{"compound": "Mo2C", "space_group": "Pbcn", "system": "diffusion of interstitial F", "method": "r²SCAN+rVV10 on rescaled r²SCAN geometries", "remark": "not checked against measurements", "activation energy for migration along [001] neglecting zero-point energy [eV]": 0.44, "diffusion barrier along [001] with r2SCAN zero-point correction [eV]": 0.43}